We ran transition-state theory on ωB97M(2)//PBE0-D3(BJ) on the gas-phase reaction GaMe2(O2CH) → GaHMe2 + CO2 (remark: not checked against measurements) and found that its log10 of the high-pressure rate constant in s⁻¹ (200 °C) is -3.7, its log10 of the high-pressure rate constant in s⁻¹ (300 °C) is -0.7 and its log10 of the high-pressure rate constant in s⁻¹ (400 °C) is 1.5.
We ran transition-state theory on ωB97M-V//PBE0-D3(BJ) on the gas-phase reaction Hf(NHtBu)(OMe)3 → Hf(NH2)(OMe)3 + Me2C=CH2 (remark: not checked against measurements) and found that its log10 of the high-pressure rate constant in s⁻¹ (200 °C) is -18.8, its log10 of the high-pressure rate constant in s⁻¹ (300 °C) is -13.2 and its log10 of the high-pressure rate constant in s⁻¹ (400 °C) is -9.2.
We ran transition-state theory on CCSD(T)//PBE0-D3(BJ) on the gas-phase reaction Hf(NMe2)3(OtBu) → Hf(NMe2)3(OH) + Me2C=CH2 (remark: not checked against measurements) and found that its log10 of the high-pressure rate constant in s⁻¹ (200 °C) is -16.2, its log10 of the high-pressure rate constant in s⁻¹ (300 °C) is -11.0 and its log10 of the high-pressure rate constant in s⁻¹ (400 °C) is -7.3.
When the gas-phase reaction Si(tBu)Cl3 → SiHCl3 + Me2C=CH2 is calculated with transition-state theory on ωB97M(2)//PBE0-D3(BJ) (remark: not checked against measurements), the log10 of the high-pressure rate constant in s⁻¹ (200 °C) is -25.2, the log10 of the high-pressure rate constant in s⁻¹ (300 °C) is -18.5 and the log10 of the high-pressure rate constant in s⁻¹ (400 °C) is -13.8.
We ran transition-state theory on r2SCAN-D4//PBE0-D3(BJ) on the gas-phase reaction GeMe3(NHtBu) → GeMe3(NH2) + Me2C=CH2 (remark: not checked against measurements) and found that its log10 of the high-pressure rate constant in s⁻¹ (200 °C) is -15.9, its log10 of the high-pressure rate constant in s⁻¹ (300 °C) is -10.8 and its log10 of the high-pressure rate constant in s⁻¹ (400 °C) is -7.2.
We ran transition-state theory on CCSD(T)//PBE0-D3(BJ) on the gas-phase reaction Si(NiPr2)(OMe)3 → Si(NHiPr)(OMe)3 + propene (remark: not checked against measurements) and found that its log10 of the high-pressure rate constant in s⁻¹ (200 °C) is -19.5, its log10 of the high-pressure rate constant in s⁻¹ (300 °C) is -13.8 and its log10 of the high-pressure rate constant in s⁻¹ (400 °C) is -9.7.
When the gas-phase reaction Mo(OEt)5 → Mo(OH)(OEt)4 + C2H4 is calculated with transition-state theory on ωB97M(2)//PBE0-D3(BJ) (remark: not checked against measurements), the log10 of the high-pressure rate constant in s⁻¹ (200 °C) is -12.5, the log10 of the high-pressure rate constant in s⁻¹ (300 °C) is -8.0 and the log10 of the high-pressure rate constant in s⁻¹ (400 °C) is -4.8.
When the gas-phase reaction Zr(NHiPr)(NMe2)3 → ZrH(NMe2)3 + HN=CMe2 is calculated with transition-state theory on r2SCAN-D4//PBE0-D3(BJ) (remark: not checked against measurements; the saddle lies below the separated products), the log10 of the high-pressure rate constant in s⁻¹ (200 °C) is -3.1, the log10 of the high-pressure rate constant in s⁻¹ (300 °C) is -0.3 and the log10 of the high-pressure rate constant in s⁻¹ (400 °C) is 1.7.
We ran transition-state theory on PBE0-D3(BJ) on the gas-phase reaction SiMe3(iPr) → SiHMe3 + propene (remark: not checked against measurements) and found that its log10 of the high-pressure rate constant in s⁻¹ (200 °C) is -27.3, its log10 of the high-pressure rate constant in s⁻¹ (300 °C) is -20.2 and its log10 of the high-pressure rate constant in s⁻¹ (400 °C) is -15.2.
We ran transition-state theory on ωB97M(2)//PBE0-D3(BJ) on the gas-phase reaction Pb(NEt2)4 → Pb(NHEt)(NEt2)3 + C2H4 (remark: not checked against measurements) and found that its log10 of the high-pressure rate constant in s⁻¹ (200 °C) is -13.4, its log10 of the high-pressure rate constant in s⁻¹ (300 °C) is -8.7 and its log10 of the high-pressure rate constant in s⁻¹ (400 °C) is -5.4.
When the gas-phase reaction In(NEtMe) → InH + MeN=CHMe is calculated with transition-state theory on ωB97M-V//PBE0-D3(BJ) (remark: not checked against measurements; the saddle lies below the separated products), the log10 of the high-pressure rate constant in s⁻¹ (200 °C) is 0.2, the log10 of the high-pressure rate constant in s⁻¹ (300 °C) is 2.5 and the log10 of the high-pressure rate constant in s⁻¹ (400 °C) is 4.2.
When the gas-phase reaction AsH2(OiPr) → AsH2(OH) + propene is calculated with transition-state theory on r2SCAN-D4//PBE0-D3(BJ) (remark: not checked against measurements), the log10 of the high-pressure rate constant in s⁻¹ (200 °C) is -11.0, the log10 of the high-pressure rate constant in s⁻¹ (300 °C) is -6.7 and the log10 of the high-pressure rate constant in s⁻¹ (400 °C) is -3.6.
When the gas-phase reaction SiEt4 → SiHEt3 + C2H4 is calculated with transition-state theory on PBE0-D3(BJ) (remark: not checked against measurements), the log10 of the high-pressure rate constant in s⁻¹ (200 °C) is -25.7, the log10 of the high-pressure rate constant in s⁻¹ (300 °C) is -18.7 and the log10 of the high-pressure rate constant in s⁻¹ (400 °C) is -13.9.
When the gas-phase reaction GeH3(iPr) → GeH4 + propene is calculated with transition-state theory on CCSD(T)//ωB97M-V (remark: not checked against measurements), the log10 of the high-pressure rate constant in s⁻¹ (200 °C) is -31.3, the log10 of the high-pressure rate constant in s⁻¹ (300 °C) is -23.4 and the log10 of the high-pressure rate constant in s⁻¹ (400 °C) is -17.9.
When the gas-phase reaction PH2(iPr) → PH3 + propene is calculated with transition-state theory on ωB97M(2)//PBE0-D3(BJ) (remark: not checked against measurements), the log10 of the high-pressure rate constant in s⁻¹ (200 °C) is -19.3, the log10 of the high-pressure rate constant in s⁻¹ (300 °C) is -13.6 and the log10 of the high-pressure rate constant in s⁻¹ (400 °C) is -9.5.
We ran transition-state theory on CCSD(T)//PBE0-D3(BJ) on the gas-phase reaction AlMe2(NHiPr) → AlMe2(NH2) + propene (remark: not checked against measurements) and found that its log10 of the high-pressure rate constant in s⁻¹ (200 °C) is -21.0, its log10 of the high-pressure rate constant in s⁻¹ (300 °C) is -15.0 and its log10 of the high-pressure rate constant in s⁻¹ (400 °C) is -10.8.
When the gas-phase reaction TiH(OMe)3 → Ti(OMe)2 + MeOH is calculated with transition-state theory on PBE0-D3(BJ) (remark: not checked against measurements; the saddle lies below the separated products; the products need a change of spin), the log10 of the high-pressure rate constant in s⁻¹ (200 °C) is -11.9, the log10 of the high-pressure rate constant in s⁻¹ (300 °C) is -7.3 and the log10 of the high-pressure rate constant in s⁻¹ (400 °C) is -4.1.
When the gas-phase reaction In(NEt2)3 → In(NHEt)(NEt2)2 + C2H4 is calculated with transition-state theory on ωB97M-V//PBE0-D3(BJ) (remark: not checked against measurements), the log10 of the high-pressure rate constant in s⁻¹ (200 °C) is -15.1, the log10 of the high-pressure rate constant in s⁻¹ (300 °C) is -10.1 and the log10 of the high-pressure rate constant in s⁻¹ (400 °C) is -6.5.
When the gas-phase reaction B(OEt)3 → BH(OEt)2 + MeCHO is calculated with transition-state theory on ωB97M(2)//PBE0-D3(BJ) (remark: not checked against measurements), the log10 of the high-pressure rate constant in s⁻¹ (200 °C) is -18.3, the log10 of the high-pressure rate constant in s⁻¹ (300 °C) is -12.6 and the log10 of the high-pressure rate constant in s⁻¹ (400 °C) is -8.7.
We ran transition-state theory on ωB97M(2)//PBE0-D3(BJ) on the gas-phase reaction V(NEtMe)4 → VH(NEtMe)3 + MeN=CHMe (remark: not checked against measurements) and found that its log10 of the high-pressure rate constant in s⁻¹ (200 °C) is -8.7, its log10 of the high-pressure rate constant in s⁻¹ (300 °C) is -4.9 and its log10 of the high-pressure rate constant in s⁻¹ (400 °C) is -2.2.
When the gas-phase reaction GeH3(hmds) → GeH2 + SiMe3(NHSiMe3) (hmds: bis(trimethylsilyl)amido) is calculated with transition-state theory on r2SCAN-D4//PBE0-D3(BJ) (remark: not checked against measurements), the log10 of the high-pressure rate constant in s⁻¹ (200 °C) is -9.9, the log10 of the high-pressure rate constant in s⁻¹ (300 °C) is -5.8 and the log10 of the high-pressure rate constant in s⁻¹ (400 °C) is -3.0.
We ran transition-state theory on ωB97M-V//PBE0-D3(BJ) on the gas-phase reaction SeH(vinyl) → SeH2 + C2H2 (remark: not checked against measurements) and found that its log10 of the high-pressure rate constant in s⁻¹ (200 °C) is -23.2, its log10 of the high-pressure rate constant in s⁻¹ (300 °C) is -16.6 and its log10 of the high-pressure rate constant in s⁻¹ (400 °C) is -11.9.
When the gas-phase reaction Sb(NHtBu)3 → Sb(NH2)(NHtBu)2 + Me2C=CH2 is calculated with transition-state theory on r2SCAN-D4//PBE0-D3(BJ) (remark: not checked against measurements), the log10 of the high-pressure rate constant in s⁻¹ (200 °C) is -15.6, the log10 of the high-pressure rate constant in s⁻¹ (300 °C) is -10.6 and the log10 of the high-pressure rate constant in s⁻¹ (400 °C) is -7.0.
We ran transition-state theory on ωB97M-V//PBE0-D3(BJ) on the gas-phase reaction TiHI3 → TiI2 + HI (remark: not checked against measurements; the functionals disagree widely; spin-contaminated; the products need a change of spin) and found that its log10 of the high-pressure rate constant in s⁻¹ (200 °C) is -3.2, its log10 of the high-pressure rate constant in s⁻¹ (300 °C) is -0.1 and its log10 of the high-pressure rate constant in s⁻¹ (400 °C) is 2.1.